First-principles data

| Crystal | Space group | Functional | Result |
|---|---|---|---|
| Zr2CuAl5 | Pbam | r2SCAN | mean Bader basin volume (Zr) 16.0 Å³; mean Bader basin volume (Cu) 17.7 Å³; mean Bader basin volume (Al) 16.6 Å³ |
| RbKHgZnAs2 | P3m1 | r2SCAN+rVV10 | plasma frequency 0.54 eV; rms Fermi velocity 3.66 ×10⁵ m/s; resistivity times mean free path 752 ×10⁻¹⁶ Ω m²; lowest plasma frequency 0.07 eV; highest plasma frequency 0.67 eV; resistivity times mean free path along best axis 506 ×10⁻¹⁶ Ω m² |